{"compound": "rhombohedral lanthanum aluminate", "system": "Mg_Al–V_O, charge +1, atom: Mg with 5 O at 1.90 to 1.97 Å, part of the defect", "method": "r2SCAN ΔSCF", "remark": "such values missed their lab check, which had only other elements; the frozen core may make Mg's shifts 10 to 20% too large", "Mg 2p XPS chemical shift vs. Mg on the Al site (q = -1) [eV]": 0.63, "initial-state contribution to the Mg 2p core-level shift relative to substitutional Mg on the Al site in charge state -1 [eV]": 0.66, "final-state component of the Mg 2p CLS (vs. Mg_Al with q = -1) [eV]": -0.03}
{"compound": "magnesium oxide", "space_group": "Fm-3m, #225", "system": "Li_Mg–H_i, charge 0, atom: Mg with 1 H at 1.99 Å and 6 O at 1.99 to 2.24 Å, 2.0 Å from the defect", "method": "PBEsol ΔSCF on r2SCAN geometries", "remark": "such values missed their lab check, which had only other elements; the frozen core may make Mg's shifts 10 to 20% too large", "ΔEB(Mg 2p) relative to the perfect crystal [eV]": 0.23}
{"compound": "HZO", "space_group": "Pc, #7", "system": "Mg_Hf–Ta_Hf, polar orthorhombic phase, Hf and Zr in alternate (001) planes, charge -1, atom: Mg with 7 O at 2.05 to 2.49 Å, part of the defect", "method": "PBEsol ΔSCF on r2SCAN geometries", "remark": "such values missed their lab check, which had only other elements; the frozen core may make Mg's shifts 10 to 20% too large", "Mg 2p XPS chemical shift vs. Mg on the Hf site (q = -2) [eV]": 0.22}
{"compound": "monoclinic hafnium oxide", "space_group": "P21/c, #14", "system": "Mg_Hf–Mg_Hf, charge -2, atom: Mg with 6 O at 2.05 to 2.32 Å, part of the defect", "method": "HSE06 ΔSCF on r2SCAN geometries", "remark": "such values missed their lab check, which had only other elements; the frozen core may make Mg's shifts 10 to 20% too large", "Mg 2p XPS chemical shift vs. Mg on the Hf site (q = -2) [eV]": 0.15}